Computed values

Task: estimate the HSEsol result for Sn<sub>2</sub>Cu (100) (space group Pnma) (film thickness 5.3 Å) (remark: doubtful: it includes the strain energy of another functional's geometry).
Answer: surface energy γ 0.61 J/m2

Task: estimate the PET-MAD-S 1.6 (machine-learned potential) result for Al<sub>3</sub>CuSc<sub>2</sub>YGe<sub>2</sub> (010) (space group Amm2) (film thickness 5.9 Å).
Answer: surface energy γ 1.37 J/m2

Task: estimate the HSEsol result for the (110) surface of CaYCu2Ga4 (space group Amm2) (8.9 Å film) (remark: doubtful: it includes the strain energy of another functional's geometry).
Answer: surface energy γ 1.38 J/m2

Q: What does BEEF-vdW give for Au<sub>4</sub>Pd<sub>4</sub>Cr (100) (space group I4/mmm) (film thickness 8.4 Å) (remark: not the ground state; doubtful: it includes the strain energy of another functional's geometry)?
A: The surface energy γ is 1.33 J/m2.

Q: What does BKS (force field) give for a (100)-oriented surface of stishovite (silica) (space group P4<sub>2</sub>/mnm) (film thickness 4.2 Å)?
A: The surface energy γ is 2.90 J/m2.
Experimentally, SiO2 (phase not stated) has a mean surface energy of 0.287 J/m².

Q: What does r²SCAN give for the (100) surface of Fr2VOF5 (space group I4mm) (12.7 Å film)?
A: The surface energy γ is 0.15 J/m2.

Task: estimate the HSE result for the (001) surface of NaIn2I3 (space group Immm) (7.2 Å film).
Answer: surface energy γ 0.11 J/m2

Q: What does HSE give for RhHf<sub>5</sub>Sb<sub>2</sub> (101) (space group I4/mcm) (film thickness 7.3 Å) (remark: doubtful: it includes the strain energy of another functional's geometry)?
A: The surface energy γ is 1.60 J/m2.